Computed values

## Ni3ZnC in Pm-3m, +0.8% biaxial strain in the (001) plane
r²SCAN-L results
DOS near E_F (about ±0.2 eV): 0.959 states/eV per atom
energy relative to the unstrained structure: 1.640 meV atom⁻¹
mean in-plane normal stress in the tension-positive convention: 3.030 GPa

## tetragonal intermetallic ZrCuAl₅ in P4/mmm, no. 123
rVV10 results
DOS near E_F (about ±0.2 eV): 0.440 states/eV per atom

## tetragonal MgY₂ScP (magnesium yttrium scandium phosphide) in P4/mmm, no. 123
DFT (PBEsol) results
DOS near E_F (about ±0.2 eV): 1.155 states/eV per atom
G_H: 38.39 GPa
VRH Young's modulus: 95.27 GPa
stiffness matrix element C11: 150.6 GPa
stiffness matrix element C12: 10.98 GPa
stiffness matrix element C13: 20.72 GPa

## orthorhombic W₂V₂CN₃ in Cmmm, no. 65
DFT-LDA results
DOS near E_F (about ±0.2 eV): 0.690 states/eV per atom